Simulation summary

AgAl(100) surface in No. 129, slab thickness = 7.1 Å by GGA-PBEsol -> work function 4.11 eV
V4Cr2Mn3 in P-3m1, (11-20) surface, 8.0 Å film by HSE06 -> work function 4.78 eV
Ti2CAs(11-20) surface in No. 166, slab thickness = 4.8 Å by BEEF-vdW -> work function 4.61 eV
HfGe in Fm-3m, (001) surface, 5.4 Å film by r2SCAN+SOC (remark: doubtful) -> work function 4.51 eV